## gaseous Zr(OMe)4(SMe2), name: (dimethyl sulfide)tetramethoxozirconium
ωB97M-V without VV10//ωB97X-D3(BJ) results
remark: not checked against measurements
mean static electronic polarizability: 23.8 Å³

## gaseous P(NEtMe)2(OH), name: bis(ethylmethylamino)(hydroxy)phosphine
ωB97M-V without VV10//ωB97X-D3(BJ) results
remark: not checked against measurements
mean static electronic polarizability: 18.2 Å³

## gaseous MoCl5(hmds), name: (bis(trimethylsilyl)amido)pentachloromolybdenum
ωB97M-V without VV10//ωB97X-D3(BJ) results
remark: not checked against measurements
mean static electronic polarizability: 37.9 Å³

## gaseous ZrCl3(dmae), name: trichloro(2-dimethylaminoethoxo)zirconium
ωB97M-V without VV10//ωB97X-D3(BJ) results
remark: not checked against measurements
mean static electronic polarizability: 21.0 Å³